Simulation summary

We ran r²SCAN on the (110) surface of BeGeSb2 (space group I-42d) (6.2 Å film) and found that its γ$_{surf}$ is 0.8 J/m². When the (110) surface of FeIr8 (space group I4/mmm) (11.4 Å film) is calculated with GGA-PBEsol, the γ$_{surf}$ is 3.2 J/m². We ran r²SCAN on ordered Ta$_{1.5}$Nb$_{0.5}$Mn (110) (space group P4/mmm) (8.7 Å thick film) and found that its γ$_{surf}$ is 2.9 J/m². When the (001) surface of BaPtAl2 (space group Cmcm) (7.3 Å film) is calculated with rev-vdW-DF2 (remark: doubtful: it includes the strain energy of another functional's geometry), the γ$_{surf}$ is 1.1 J/m². When CaCuPtGe$_{2}$ (100) (space group I-4m2) (6.3 Å thick film) is calculated with PET-OMAD-S (machine-learned potential), the γ$_{surf}$ is 1.0 J/m². When Ta$_{4}$RhCo (101) (space group P4/mcc) (5.8 Å thick film) is calculated with GGA-PBEsol, the γ$_{surf}$ is 2.9 J/m². When Sr$_{3}$YZn$_{4}$ (110) (space group P4/mmm) (13.2 Å thick film) is calculated with HSE (remark: doubtful: it includes the strain energy of another functional's geometry), the γ$_{surf}$ is 0.6 J/m². When ordered Mg$_{0.2}$Cd$_{0.8}$O (001) (space group I4/m) (6.9 Å thick film) is calculated with HSE12 (remark: doubtful: it includes the strain energy of another functional's geometry), the γ$_{surf}$ is 0.7 J/m². We ran GGA-PBEsol on Ru$_{2}$PtCuAl$_{2}$ (100) (space group Cmmm) (8.3 Å thick film) and found that its γ$_{surf}$ is 2.4 J/m². We ran WC on MgZrSb (001) (space group P4/nmm) (14.7 Å thick film) (remark: doubtful: it includes the strain energy of another functional's geometry) and found that its γ$_{surf}$ is 0.7 J/m². We ran PBEsol+D3(BJ) on the (010) surface of LaSbP2 (space group Cm) (15.9 Å film) (remark: doubtful: it includes the strain energy of another functional's geometry) and found that its γ$_{surf}$ is 1.3 J/m². When SrIrBN (100) (space group P4/nmm) (9.4 Å thick film) is calculated with HSE (remark: doubtful: it includes the strain energy of another functional's geometry), the γ$_{surf}$ is 1.5 J/m². We ran BEEF-vdW on K$_{2}$MgH$_{4}$ (001) (space group I4/mmm) (20.1 Å thick film) and found that its γ$_{surf}$ is 0.2 J/m². We ran PBEsol+D3(BJ) on ordered Ga$_{0.6}$Al$_{0.4}$As$_{0.4}$Sb$_{0.6}$ (100) (space group I-4m2) (8.4 Å thick film) (remark: doubtful: it includes the strain energy of another functional's geometry) and found that its γ$_{surf}$ is 0.9 J/m². When BaGa$_{2}$Ge$_{2}$ (10-11) (space group P-3m1) (6.7 Å thick film) is calculated with r²SCAN, the γ$_{surf}$ is 0.4 J/m². We ran HSE on Sn$_{2}$HgBi$_{2}$ (001) (space group P-1) (11.5 Å thick film) (remark: doubtful: it includes the strain energy of another functional's geometry) and found that its γ$_{surf}$ is 0.4 J/m².